Computed values

Crystal & Case & Functional & Remark & Result \\
\hline
amorphous HfO2 with 6.7 OH per nm² & reaction C6H5S* + H2O → PhSH + OH* at a full inhibitor layer of benzenethiol (bound by PhSH + OH* → C6H5S* + H2O; 4.2 per nm²), 1.19 nm² cell, gas at 10 Pa & transition-state theory on HSE06-D3(BJ)//r2SCAN+rVV10 & r2SCAN+rVV10 missed its lab check on layers' densities and losses; one patch of a glass that a learned potential made; with estimated vibrations & Arrhenius desorption energy E_des of the gaseous product, T = 250 °C 0.83 eV; log10[k_des(product) (s⁻¹)] at 250 °C 8.9 \\
a-Si3N4 with an areal density of 4.3 per nm² for NH2 and 4.3 per nm² for NH & reaction N-H* + HfCl4 → N-HfCl3* + HCl at a full inhibitor layer of butanal (bound by butanal → C4H8O*; 0.9 per nm²), 10 Pa gas pressure, 1.16 nm² cell & transition-state theory on optB88-vdW//r2SCAN+rVV10 & not checked against measurements; its edge-sharing tetrahedra may be unusually reactive; one patch of a glass that a learned potential made; the slab has a lower form; with estimated vibrations & Arrhenius desorption energy E_des of the gaseous product, T = 250 °C 0.40 eV; log10[k_des(product) (s⁻¹)] at 250 °C 12.0 \\
a-TiO2 slab with 4.1 surface OH per nm² & reaction O-H* + RuCpEt(CO)2 → O-Ru(C5H5)(CO)2* + C2H6 (RuCpEt(CO)2 = dicarbonyl(cyclopentadienyl)(ethyl)ruthenium), 10 Pa gas pressure, 1.46 nm² cell & transition-state theory on r2SCAN+rVV10 & not checked against measurements; one patch of a glass that a learned potential made & Arrhenius desorption energy E_des of the gaseous product, T = 250 °C 0.21 eV; log10 of the pre-exponential factor for product desorption in s⁻¹ at 250 °C 14.3; log10[k_des(product) (s⁻¹)] at 250 °C 12.3 \\
a-Al2O3 slab with 7.2 surface OH per nm² & reaction O-H* + Si2H6 → O-SiH3* + SiH4, 10 Pa gas pressure, 1.11 nm² cell & transition-state theory on optB88-vdW//r2SCAN+rVV10 & not checked against measurements; one patch of a glass that a learned potential made; other bonds change too; the slab has a lower form & Arrhenius desorption energy E_des of the gaseous product, T = 250 °C 0.23 eV; log10[k_des(product) (s⁻¹)] at 250 °C 11.4 \\